First-principles data

orthorhombic BiSb3S4O4 (space group Amm2)
functional: MACE-MPA-0 (machine-learned potential)
energy of formation: -0.8 eV per atom

cubic Ge3P4 (space group Fd-3m)
functional: r2SCAN
remark: doubtful
energy of formation: 0.3 eV per atom

V5Ru (space group Cmmm)
functional: SevenNet-0 (machine-learned potential)
remark: doubtful: it relaxed to a cell whose proportions differ from the given one's by over 8%
energy of formation: -0.2 eV per atom

tetragonal Mo3GeSi2 (space group P4/mmm)
functional: TM
remark: doubtful: it includes the strain energy of another functional's geometry
energy of formation: -0.2 eV per atom